First-principles data

LAK with a full core hole on r²SCAN geometries predicts that an O atom (neighbours Ga at 1.88 Å (which has 4 O), Ga at 1.94 Å (4 O), In at 2.23 Å (6 O), In at 2.31 Å (6 O)) in a-In-Ga-O (cation ratio In:Ga = 1:2) (defect-free, melt-quenched sample 3, broadened by 1 eV, energy scale aligned to the experimental peak of ZnO) (remark: not checked against measurements; a learned potential made the glass) has a maximum cross-section σ_max of the 1st of 2 O K-edge absorption peaks of 1.43 Mb and an O K-edge XANES peak height (absolute cross section, 2nd of 2 peaks) of 0.98 Mb.